Crystal	Space group	Case	Theory	Result
CuIn4	I4/mmm	-	PBE	density of states within about 0.2 eV of the Fermi level 0.405 states/eV per atom; shear modulus (Hill average) 3.05 GPa; Young's modulus (Hill average) 8.93 GPa; elastic constant C11 55.68 GPa; elastic constant C12 29.78 GPa; elastic constant C13 38.15 GPa
TiPt₂NiSi₄	Pm	-	LDA	density of states within about 0.2 eV of the Fermi level 0.581 states/eV per atom
PbSi₃C₂Ge₂	P3m1	-	LDA	density of states within about 0.2 eV of the Fermi level 0.206 states/eV per atom
IrPd₃Si₄	Pm	ε_[001] = -1.5%, uniaxial	PBE	density of states within about 0.2 eV of the Fermi level 0.236 states/eV per atom; energy relative to the unstrained cell 1.659 meV/atom; uniaxial stress, positive in tension -2.390 GPa
TiNiZn₂	Fm3̄m	-	PBEsol	density of states within about 0.2 eV of the Fermi level 0.511 states/eV per atom; mean Fermi velocity 2.871 10⁵ m/s
BaAl₄	I4/mmm	-	r²SCAN	density of states within about 0.2 eV of the Fermi level 0.243 states/eV per atom
MoZrS₄	Cmmm	-	SCAN	density of states within about 0.2 eV of the Fermi level 0.762 states/eV per atom
PbMnPAs	P3m1	-	PBEsol	density of states within about 0.2 eV of the Fermi level 0.725 states/eV per atom; mean Fermi velocity 3.760 10⁵ m/s